| Compound | Case | Functional | Remark | Result |
|---|---|---|---|---|
| Ru(0001) with one fcc-bound H atom per top-layer Ru atom | surface Ru atom (bonded to 2 H and 9 Ru; level with the adsorbate-free surface's top heavy atom) beside reacted CF (turned into CHF (with H from the slab, on Ru)), adsorbed at a surface density of 0.99 × 10¹⁴ per cm² | RPBE ΔSCF on r²SCAN+rVV10 geometries | its lab check passed, but had no case like this; other products may be lower | Ru 3d5/2 XPS peak position on a Fermi-referenced binding-energy scale calibrated with one measured line 279.82 eV; ΔBE(Ru 3d5/2) vs. the substrate peak -0.18 eV |
| bare RuAl(110) | surface Ru atom (bonded to H, 6 Al and 4 Ru, and to C of the adsorbate; 0.1 Å above the adsorbate-free surface's top heavy atom) beside reacted SiMe3(OMe) (split into C3H9OSi (on Al and Ru) and CH3 (on Al and Ru)), coverage 1.00 per nm² | PBEsol ΔSCF on r²SCAN+rVV10 geometries | its lab check passed, but had no case like this; its calibration, in a metal, may not carry over; other products may be lower | Ru 3d5/2 XPS peak position on a Fermi-referenced binding-energy scale calibrated with one measured line 278.78 eV |